Calculated properties

Compound	Symmetry	Case	Method	Calculated minimum direct band gap [eV]	measured
CdGa₂Se₄	#111	in the unit cell of CdGa₂S₄	mBJ+SOC	2.362	unstrained CdGa2Se4 (thiogallate, I-4): smallest direct gap 2.32 eV (300 K, allowed transition, optical)
Ag₂CdSnS₄	#6	+4.5% uniaxial strain parallel to [100]	HSE12s	0.580	-
CsRbAuBr	#216	-	r2SCAN0	4.800	-
Zn4STe3	R3m	-	HSEsol	1.345	-
Sn₂PtS₃Se₃	#8	under 3 GPa pressure	vdW-DF2	0.664	-
CaHSCl	#186	-	r2SCAN meta-GGA	4.640	-
KLiBeTe₂	#156	-	vdW-DF3-opt2	1.625	-
In₂Ga₂Al₃As₇	#160	-	PBE0-1/3+SOC	1.979	-
4H-ZnS	-	under 2.5 GPa pressure	PBEsol+D3(BJ)	2.169	ZnS (4H, P63mc) at ambient pressure: band gap 3.85 eV
SiC	#25	-	HISS	1.803	SiC (cubic, F-43m): smallest direct gap 6.0 eV (300 K)
Rb2PdH6	Fm-3m	-	MGGAC	4.237	-
AlBN2	Pmn21	-	DD-RSH-CAM	6.832	-